Calculated properties

Task: estimate the HSE result for IrNiCuAl3 (space group P4mm).
Answer: mean atomic volume 12.7 Å³/atom